DFT results

Formula, Case, Theory, Remark, "Ga 1s binding energy shift in the initial-state approximation, relative to the Ga mean in the pristine film [eV]", "Ga 1s binding energy shift without final-state effects, relative to the same atom in the absence of the defect [eV]"
low-density a-InGaZnO₄ (ρ = 4.75 g/cm³), "Ga atom (neighbours O at 1.83, 1.84 and 1.85 Å; H at 1.59 Å; nearest metal Zn at 2.96 Å; 1.59 Å from the defect) at an O vacancy holding one H (charge -1; as H on metal; the missing O was bonded to 1 In, 2 Ga and 1 Zn; nearest metals Ga at 1.9 Å, Ga at 2.2 Å, In at 2.3 Å, Ga at 2.9 Å and Zn at 3.0 Å)", r2SCAN, "not checked against measurements; a learned potential made the glass; metals trap two of the electrons, and in HSE06 such forms are almost never as stable as charge +1; without the cell's charged background, about 0.2 eV higher per unit of positive charge; with the core hole its sign may differ", -0.17, -0.23